First-principles data

Formula, System, Functional, Remark, (0/-1) charge transition level above the VBM of monoclinic HfO2 [eV]
O vacancy near the interface of monoclinic HfO2 with its (001) face on amorphous SiO2, "site with 1 Hf and 1 Si neighbors in amorphous SiO2, 0.6 Å away from interface 2", HISS, one site in one model; the same calculation in HSE06 missed its lab check, 6.03